DFT results

Crystal	Space group	Case	Method	¹³C isotropic hyperfine parameter a<sub>iso</sub> [MHz]	¹³C anisotropic hyperfine parameter b (A∥ = a + 2b) [MHz]	∫(ρ↑ − ρ↓) dV over the atom's Voronoi cell [electrons]
4H-silicon carbide	P6<sub>3</sub>mc	Ga<sub>Si</sub>–O<sub>i</sub> complex, 4H polytype, charge 0, spin 1/2, on the quasi-cubic site of Si, about Cs symmetry, nucleus: C with 1 O at 1.35 Å and 2 Si at 1.81 Å, with the most spin	DD-PBE0 on HSE06 geometries	71.3	65.1	0.643
diamond (carbon)	-	B<sub>C</sub>–N<sub>C</sub> complex, charge -1, spin 1/2, about Cs symmetry, nucleus: C with 4 C at 1.53 to 1.55 Å, 2.36 Å from the atom with the most spin, mean of 2 alike	DD-PBE0 on HSE06 geometries	36.4	2.56	0.027